substitutional Cu at the Ni site of the Σ5 (310)[001] symmetric tilt grain boundary in CsCl-type NiAl, A = 0.78 nm² per solute
functional: PBEsol
remark: not checked against measurements
solute segregation energy to the energetically preferred site from a substitutional site in bulk NiAl (negative if bound): -0.26 eV

Si substituting for Ni at the coincidence interface of NiAl(110) with Si-terminated 3C-SiC(111), Ni replaced by a solute atom 0.9 Å from the interface, coverage one solute per 1.16 nm², 10 and 14 surface cells matched, relative rotation 10.9°, SiC strained 1.4% and -0.6%
functional: r2SCAN
remark: not checked against measurements; an idealized interface, with no sites tried inside the SiC
energy change on moving the solute from a substitutional site in bulk NiAl to the segregation site: -0.59 eV

Cl substituting for Al at the metastable form of the coincidence interface of NiAl(110) with N-terminated wurtzite AlN(000-1), one impurity atom per 0.93 nm², near-coincidence match of 8:11 surface cells, in-plane rotation 12.4°, misfit accommodated by straining AlN 3.7% and -2.7%
functional: PBEsol
remark: not checked against measurements; an idealized interface, with no sites tried inside the AlN; the clean interface may be only metastable; the solute relaxes over 1 Å off that site
solute segregation energy to the energetically preferred site from a substitutional site in bulk NiAl (negative if bound): -2.34 eV

P substituting for Al at the coincidence interface of NiAl(110) with bcc Ta(110), area per solute 0.70 nm², surface cell ratio 2:3, relative rotation 0°, residual Ta strain 0.1% / 0.1%
functional: PBEsol
remark: not checked against measurements; an idealized interface, with no sites tried inside the Ta
solute segregation energy to the energetically preferred site from a substitutional site in bulk NiAl (negative if bound): -0.69 eV

Ti substituting for Al at the coincidence interface of NiAl(110) with O-terminated α-quartz SiO2(0001), substituting on the most open Al site, one solute atom per 1.74 nm², matched at 15:8 surface cells, rotated by 30°, SiO2 strained by 2.9% and 0.8%
functional: r2SCAN
remark: not checked against measurements; an idealized interface, with no sites tried inside the SiO2; the partner has distorted
energy change on moving the solute from a substitutional site in bulk NiAl to the segregation site: -0.26 eV

substitutional Al on the Ni site at the NiAl(110)/Ru(0001) coincidence interface, substituting for Ni 1.3 Å from the interface plane, one antisite atom per 0.93 nm², matched at 8:15 surface cells, rotated by 30°, Ru strained by -0.2% and -2.2%
functional: r2SCAN
remark: not checked against measurements; an idealized interface, with no sites tried inside the Ru
energy change on moving the solute from a substitutional site in bulk NiAl to the segregation site: -1.10 eV

P replacing Al at the coincidence heterointerface of NiAl(110) and the Ta-terminated (0001) face of WC-prototype TaN, one impurity atom per 1.51 nm², near-coincidence match of 13:20 surface cells, in-plane rotation 16.1°, misfit accommodated by straining TaN 1.5% and -0.6%
functional: r2SCAN
remark: not checked against measurements; an idealized interface, with no sites tried inside the TaN
solute segregation energy to the energetically preferred site from a substitutional site in bulk NiAl (negative if bound): -1.70 eV